Compound & Space group & Theory & Cell volume per atom [A^3/atom] \\
\hline
Rb2NaP & P63/mmc & vdW-DF3-opt2 & 33 \\